compound & symmetry & theory & largest atomic moment [μB] & magnetisation [T] & lead of parallel spins over the best other order [meV per magnetic atom] \\
\hline
LuCr₂Ga & Fm3̄m & r²SCAN+rVV10 & 3.68 & 0.00 & -666 \\